First-principles data

r2SCAN predicts that trigonal lanthanum scandium aluminum oxide (LaScAl₂O₆) in P-3m1 has an E_f of -3.36 eV per atom.
WC gives rhombohedral intermetallic ReCuPt₄Ga₂ in R-3m (remark: doubtful: it includes the strain energy of another functional's geometry) an E_f of -0.11 eV per atom.